At the DD-RSH-CAM with spin-orbit coupling level, orthorhombic InVO4 (indium vanadate) [Cmcm, No. 63] shows a computed bandgap energy of 6.37 eV.
At the Boltzmann equation in the hybrid HSE06 level, tetragonal CuCd2InS4 [I-42m, No. 121] shows a coherence fraction κC/κL at 300 K (HSE06, BTE) of 1.86 %, a max/min LTC anisotropy at 300 K (DFT-HSE06 + BTE) of 1.09, a smallest eigenvalue of κ_lat (HSE06, phonon BTE, T = 300 K) of 7.63 W/mK, a mean relative phonon linewidth at 300 K (BTE, HSE06) of 2.16 % and an average lattice thermal conductivity at 300 K (HSE06) of 7.9 W/mK.
According to r2SCAN, the cubic double perovskite strontium aluminum niobate (110) surface has a surface energy per unit area of 1.46 J/m2.
According to r2SCAN, monoclinic Li3Ca2SbO6 [C2/m, No. 12] has a G-modulus of 46 GPa and a tensile modulus of 116 GPa.
According to HSE06, monoclinic Pb4SiS6 [Cc, No. 9] has a computed direct band gap of 2.52 eV.
According to r²SCAN, with independent particles, orthorhombic Y4AsS2 [Cmcm, No. 63] has a film k at 365 nm of 1.42 and a refractive index n of the film at 365 nm of 2.17.
According to r²SCAN+rVV10, monoclinic TlNbCl6 [C2/c, No. 15] has a G-modulus of 10 GPa and a tensile modulus of 25 GPa.
At the r²SCAN+rVV10 level, TiVSnC [P63mc] shows a density ρ of 6.78 g/cm3, an energy relative to competing phases of 21 meV atom⁻¹, an atomization energy per atom of 5.87 eV atom⁻¹ and an electronic density of states at the Fermi level N(EF) of 0.54 per eV per atom.
According to Boltzmann equation in r²SCAN, with O's mass set to 32, tetragonal AcOCl (actinium oxychloride) [P4/nmm, No. 129] (temperature: 300, mass of: O, mass: 32.0) has a wave-like tunneling fraction of the lattice thermal conductivity at 300 K from the Boltzmann transport equation in r2SCAN with the mass of one element altered of 2.19 %, a Γ_4ph/Γ_total of heat-carrying phonons at 300 K (r2SCAN, BTE, mass of one element changed) of 6.6 %, a Λ50 at 300 K (phonon BTE, r2SCAN, mass of one element changed) of 17.4 nm, an a-axis lattice thermal conductivity κ_lat at 300 K with mass substitution on one element (r2SCAN, phonon BTE) of 5.93 W/mK, a κl,b (300 K, BTE, r2SCAN, mass substitution on one element) of 5.93 W/mK and a c-axis lattice thermal conductivity at 300 K from the Boltzmann transport equation in r2SCAN with the atomic mass of one element altered of 1.94 W/mK.
At the r2SCAN level, trigonal Cs2In6Ge3Te14 [P-3m1, No. 164] shows a bulk modulus B of 16 GPa.
At the DD-r²SCANH with spin-orbit coupling level, monoclinic Ca2LaSbO6 [P2_1/c, No. 14] shows a DD-r²SCANH Eg(min. direct) − Eg(fundamental) of 0.44 eV.
According to r²SCAN+U, LiLa2NbO6 [P21/c] has a κph,a (300 K, r2SCAN+U BTE) of 2.17 W/mK, a lattice thermal conductivity along the b axis at 300 K (BTE, r2SCAN+U) of 1.63 W/mK, a κL along c at 300 K (r2SCAN+U, phonon BTE) of 2.18 W/mK, a lattice thermal conductivity along the most conductive direction at 300 K (BTE, r2SCAN+U) of 2.27 W/mK, a MFP above which phonons contribute half of κL at 300 K from the Boltzmann transport equation with r²SCAN+U of 18.4 nm and an average lattice thermal conductivity of the isotopically pure crystal at 300 K (BTE, r2SCAN+U) of 2.02 W/mK.
According to r²SCAN with the gap of HSE06, with independent particles, monoclinic BaSc2Si3O10 [P2_1/m, No. 11] has a film k at 193 nm of 0.00 and a refractive index n of the film at 193 nm of 2.07.
At the r²SCAN+rVV10 level, orthorhombic BiIn2Te3 [Immm, No. 71] shows a transport spin polarization (negative if minority spins dominate) of 0.00 %, a r.m.s. velocity on the Fermi surface of 6.76 10⁵ m/s, a smallest principal plasma frequency of 3.95 eV, a ρ × λ of 19.9 10⁻¹⁶ Ω m², a ρ × λ (best axis) of 17.0 10⁻¹⁶ Ω m² and a resistivity times electron mean free path along the axis where the product is largest of 22.0 10⁻¹⁶ Ω m².
At the r2SCAN level, orthorhombic NaCuZrSe3 [Pnma, No. 62] shows a density ρ of 5.10 g/cm3, an energy relative to competing phases of -25 meV atom⁻¹ and an atomization energy per atom of 4.29 eV atom⁻¹.
At the r²SCAN+rVV10 level, tetragonal RuIn3 [P4_2/mnm, No. 136] shows a G-modulus of 55 GPa and a tensile modulus of 140 GPa.
At the r²SCAN's bands fitted to HSE06's (with spin-orbit coupling) level, SnGeO3 [R-3] (temperature: 900, bands: hse06, doping: 21) shows a band gap Eg used in the calculation (HSE06 including spin–orbit interaction, overlap counted as negative) of 2.59 eV.
At the r2SCAN level, tetragonal CsCu4Se3 [P4/mmm, No. 123] shows a formation energy from the elements of -0.46 eV atom⁻¹.
According to r2SCAN, the triclinic YMoN2 (02-1) surface [P-1, No. 2] has a surface energy per unit area of 1.09 J/m2.
According to r2SCAN, cubic ordered Mg0.25Cd0.75S [P-43m, No. 215] has a G-modulus of 18 GPa and a tensile modulus of 49 GPa.
According to r²SCAN+rVV10, tetragonal Sr2Ca2As2O [I4/mmm, No. 139] has a G-modulus of 44 GPa and a tensile modulus of 106 GPa.
At the r2SCAN level, the defect chalcopyrite zinc gallium telluride (110) surface [I-4, No. 82] (remark: may be polar) shows a surface energy per unit area of 0.43 J/m2.
According to PBEsol, the cubic Ba3Ta4O12 (100) surface [Im-3m, No. 229] has a surface energy per unit area of 1.12 J/m2.
According to r2SCAN, trigonal CaZn2Sb2 [P-3m1, No. 164] has a net magnetization of 0.00 μB per atom.
At the r2SCAN level, the triclinic LuMoO4 (11-1) surface [P-1, No. 2] shows a surface energy per unit area of 0.73 J/m2.
At the the bands' velocities (r²SCAN, with PBEsol's spin-orbit correction) level, tetragonal Hf2MoSi2 [P4/mbm, No. 127] shows a r²SCAN intraband plasma frequency with spin-orbit coupling correction, if any of 2.33 eV.
At the r2SCAN level, tetragonal ErCo2Si2 [I4/mmm, No. 139] (remark: 4f moments left out) shows a net magnetization of 0.00 μB per atom.
According to r²SCAN+rVV10, the (11-20) surface plane of calciotantite (CaTa4O11) has a surface energy per unit area of 1.22 J/m2.
At the r2SCAN level, tetragonal Os2Al3 [I4/mmm, No. 139] shows a density ρ of 11.21 g/cm3, an atomization energy per atom of 5.96 eV atom⁻¹ and an electronic density of states at the Fermi level N(EF) of 0.295 per eV per atom.
According to r2SCAN, monoclinic BeP2 (beryllium diphosphide) [C2/c, No. 15] has a net magnetization of 0.00 μB per atom.
At the HSE06 level, trigonal ordered Ge0.125Si0.875O2 [P3_121, No. 152] shows a computed bandgap energy of 7.30 eV.
At the r²SCAN+U level, NiMnF6 [R-3] shows a formation energy from the elements of -2.46 eV atom⁻¹.